First-principles data

[r²SCAN] monoclinic Ge₃InN₃ (P2₁/m, No. 11): mass density = 5.77 g/cm^3, energy relative to the most stable decomposition products = 75 meV atom⁻¹, E_coh per atom = 4.11 eV per atom, density of states at the Fermi level = 0.10 per eV per atom
[r²SCAN+rVV10] tetragonal AuF₃Sn (I4/mmm, No. 139): mass density = 8.28 g/cm^3, energy relative to the most stable decomposition products = 272 meV atom⁻¹, E_coh per atom = 3.83 eV per atom
[r²SCAN] triclinic BaCo₂N₂Sn (P1, No. 1): mass density = 6.06 g/cm^3, energy relative to the most stable decomposition products = 189 meV atom⁻¹, E_coh per atom = 4.21 eV per atom, density of states at the Fermi level = 0.49 per eV per atom
[r²SCAN+rVV10] monoclinic CuGaGeP₃ (P2, No. 3): mass density = 4.38 g/cm^3, energy relative to the most stable decomposition products = 73 meV atom⁻¹, E_coh per atom = 3.84 eV per atom, density of states at the Fermi level = 0.15 per eV per atom
[r²SCAN+rVV10] monoclinic GeS₅Sc₂ (C2/c, No. 15): mass density = 3.21 g/cm^3, E_coh per atom = 4.90 eV per atom
[r²SCAN] Cu6In (P-3m1): mass density = 8.87 g/cm^3, energy relative to the most stable decomposition products = 17 meV atom⁻¹, E_coh per atom = 3.68 eV per atom, density of states at the Fermi level = 0.26 per eV per atom
[r²SCAN+rVV10] trigonal Cu₅S₄Se (P3̄m1, No. 164): mass density = 5.05 g/cm^3, energy relative to the most stable decomposition products = 17 meV atom⁻¹, E_coh per atom = 3.82 eV per atom, density of states at the Fermi level = 0.61 per eV per atom
[r²SCAN+rVV10] monoclinic MoNPSe₃ (C2/m, No. 12): mass density = 5.31 g/cm^3, energy relative to the most stable decomposition products = 64 meV atom⁻¹, E_coh per atom = 4.19 eV per atom
[r²SCAN+rVV10] LaScC2 (P21/m): mass density = 4.39 g/cm^3, energy relative to the most stable decomposition products = 131 meV atom⁻¹, E_coh per atom = 6.30 eV per atom, density of states at the Fermi level = 0.28 per eV per atom
[r²SCAN] monoclinic N₄Nb₂Ni (C2/m, No. 12): mass density = 5.84 g/cm^3, energy relative to the most stable decomposition products = 98 meV atom⁻¹, E_coh per atom = 5.96 eV per atom, density of states at the Fermi level = 0.16 per eV per atom
[r²SCAN+rVV10] hexagonal BiBrHg₃SSe₃ (P6₃mc, No. 186): mass density = 7.79 g/cm^3, energy relative to the most stable decomposition products = 55 meV atom⁻¹, E_coh per atom = 2.27 eV per atom
[r²SCAN+rVV10] monoclinic CrHfTe₄ (P2/m, No. 10): mass density = 7.20 g/cm^3, energy relative to the most stable decomposition products = 31 meV atom⁻¹, E_coh per atom = 4.06 eV per atom, density of states at the Fermi level = 0.36 per eV per atom
[r²SCAN] tetragonal MnNi₂ (I4/mmm, No. 139): mass density = 8.43 g/cm^3, energy relative to the most stable decomposition products = 110 meV atom⁻¹, E_coh per atom = 4.30 eV per atom, density of states at the Fermi level = 0.82 per eV per atom
[r²SCAN] NbSiO4 (P1): mass density = 3.74 g/cm^3, energy relative to the most stable decomposition products = 38 meV atom⁻¹, E_coh per atom = 6.61 eV per atom, density of states at the Fermi level = 0.06 per eV per atom
[r²SCAN+rVV10] monoclinic NbSbSe₄ (C2/c, No. 15): mass density = 5.72 g/cm^3, energy relative to the most stable decomposition products = 44 meV atom⁻¹, E_coh per atom = 3.99 eV per atom
[r²SCAN+U] HfTi3O5 (Cm): mass density = 6.20 g/cm^3, energy relative to the most stable decomposition products = 99 meV atom⁻¹
[r²SCAN+rVV10] trigonal Cu₅FTe₂ (P3̄m1, No. 164): mass density = 6.89 g/cm^3, energy relative to the most stable decomposition products = 145 meV atom⁻¹, E_coh per atom = 3.57 eV per atom
[r²SCAN] orthorhombic RhYZn (Pnma, No. 62): mass density = 7.62 g/cm^3, energy relative to the most stable decomposition products = -22 meV atom⁻¹, E_coh per atom = 4.43 eV per atom, density of states at the Fermi level = 0.48 per eV per atom
[r²SCAN] tetragonal As₂CsV₂ (I4/mmm, No. 139): mass density = 4.97 g/cm^3, E_coh per atom = 3.73 eV per atom, density of states at the Fermi level = 0.306 per eV per atom
[r²SCAN] orthorhombic In (indium) (Cmcm, No. 63), no spin: mass density = 7.15 g/cm^3, E_coh per atom = 2.41 eV per atom, density of states at the Fermi level = 0.421 per eV per atom; vs lab value: In (I4/mmm): cohesive energy = 2.49 eV per atom (sublimation energy); In (phase not stated): density = 7430 kg/m³ (polycrystal, 100 K)
[r²SCAN] orthorhombic CdFe₃Ir (Pmma, No. 51): mass density = 10.95 g/cm^3, energy relative to the most stable decomposition products = 36 meV atom⁻¹, E_coh per atom = 4.54 eV per atom, density of states at the Fermi level = 0.40 per eV per atom
[r²SCAN] monoclinic Al₃O₆Sc (C2/c, No. 15): mass density = 3.61 g/cm^3, energy relative to the most stable decomposition products = 35 meV atom⁻¹, E_coh per atom = 6.60 eV per atom
[r²SCAN] orthorhombic CuNiSi₂ (Cmcm, No. 63): mass density = 5.89 g/cm^3, energy relative to the most stable decomposition products = 15 meV atom⁻¹, E_coh per atom = 4.74 eV per atom, density of states at the Fermi level = 0.24 per eV per atom
[r²SCAN] orthorhombic Al₂MgO₆Si (Cmcm, No. 63): mass density = 3.56 g/cm^3, E_coh per atom = 6.20 eV per atom
[r²SCAN+U+rVV10] triclinic Cu₂NiO₃ (P1̄, No. 2): mass density = 6.70 g/cm^3, energy relative to the most stable decomposition products = 25 meV atom⁻¹
[r²SCAN] orthorhombic CaFO₃V (Pcca, No. 54): mass density = 3.54 g/cm^3, energy relative to the most stable decomposition products = 83 meV atom⁻¹, E_coh per atom = 5.78 eV per atom
[r²SCAN+rVV10] YRhGaSb3 (Cmcm): mass density = 7.85 g/cm^3, energy relative to the most stable decomposition products = 314 meV atom⁻¹, E_coh per atom = 4.06 eV per atom, density of states at the Fermi level = 0.38 per eV per atom
[r²SCAN] tetragonal Ca₃IrO₅ (P4/mmm, No. 123): mass density = 5.29 g/cm^3, energy relative to the most stable decomposition products = 319 meV atom⁻¹, E_coh per atom = 5.24 eV per atom, density of states at the Fermi level = 0.08 per eV per atom
[r²SCAN] triclinic O₃PdZr (P1̄, No. 2): mass density = 6.81 g/cm^3, energy relative to the most stable decomposition products = 61 meV atom⁻¹, E_coh per atom = 6.08 eV per atom, density of states at the Fermi level = 0.06 per eV per atom
[r²SCAN+rVV10] monoclinic GeO₅SiZn (P2/c, No. 13): mass density = 3.49 g/cm^3, energy relative to the most stable decomposition products = 108 meV atom⁻¹, E_coh per atom = 5.29 eV per atom
[r²SCAN+U] CaFeSn(PO4)3 (R3c): mass density = 3.50 g/cm^3, energy relative to the most stable decomposition products = -1 meV atom⁻¹
[r²SCAN] triclinic Ag₄O₅Te (P1̄, No. 2): mass density = 7.65 g/cm^3, energy relative to the most stable decomposition products = 13 meV atom⁻¹, E_coh per atom = 3.33 eV per atom